Computed values

Compound & System & Method & Remark & ⁶⁷Zn NQCC (C_Q) [MHz] \\
\hline
low-density a-InGaZnO$_{4}$ (ρ = 5.53 g/cm³) & Zn atom (bonded to 4 O at 1.97 to 2.05 Å), quenched sample no. 3, free of defects & HSE06 on r²SCAN geometries & such values missed their lab check; a learned potential made the glass & 23.6 \\